Task: estimate the PBEsol ΔSCF on r2SCAN+rVV10 geometries result for a Cu atom (in C5H7CuO2; bonded to 2 O, and to 3 Ir of the surface) of the adsorbed product of the step Cu(acac)2 → Cu(acac)* + acac* on adsorbate-free Ir(111) (adsorbed at a surface density of 0.98 × 10¹⁴ per cm²) (remark: not checked against measurements; the product may have lower forms; less sure for a transition metal in a compound).
Answer: core-level Cu 2p3/2 binding-energy shift (relative to Cu bonded to 2 O and 2 C in gaseous Cu(hfac)(vtms), after adding the adsorbate-free surface's work function) -2.31 eV

Task: estimate the binary-encounter-Bethe (BEB) theory on G0W0 levels//ωB97X-D3(BJ) result for gaseous iPrNH2 (name: isopropylamine) (remark: not checked against measurements).
Answer: total EI cross section (70 eV) 11.7 Å², total EI cross section (100 eV) 11.4 Å², total EI cross section (200 eV) 9.04 Å², total EI cross section (500 eV) 5.29 Å² and total EI cross section (1000 eV) 3.20 Å²

Task: estimate the HSE result for C on O's site next to Nb on Hf's site in monoclinic HfO2 (space group P21/c) (charge 0, spin 1/2, on the O site with 4 Hf at a mean 2.20 Å, about C1 symmetry, nucleus: Hf with 6 O at 2.03 to 2.28 Å and 1 C at 2.26 Å, 2.26 Å from the atom with the most spin) (remark: hardly checked against measurements for such a metal; this charge is never the stable one; the isotropic part lacks core polarization).
Answer: principal component of A(¹⁷⁷Hf) with the smallest absolute value 24.1 MHz, ¹⁷⁷Hf A-tensor eigenvalue of intermediate magnitude 26.0 MHz and ¹⁷⁷Hf HFC principal value A_ii (greatest in magnitude) 38.4 MHz

Task: estimate the r2SCAN+rVV10 result for the reaction O-Ge(OEt)3* + Sb(SiMe3)3 → O-Ge(OEt)2(Sb(SiMe3)2)* + SiMe3(OEt) (ligand swap with a co-reactant; following O-H* + Ge(OEt)4 → O-Ge(OEt)3* + EtOH; the grafted Ge is bonded to one O of the surface) on α-cristobalite SiO₂(101) with single silanols (one OH per surface Si) at 4.9 per nm² (slab model with a 1.63 nm² lateral cell) (remark: not checked against measurements).
Answer: activation energy with respect to the adsorbed reactant 1.27 eV, ΔE‡ measured from the infinitely separated reactants 0.52 eV, activation energy of the reverse reaction starting from the adsorbed products 2.43 eV and overall activation energy, largest rise from any state to a later one, with desorption included 1.27 eV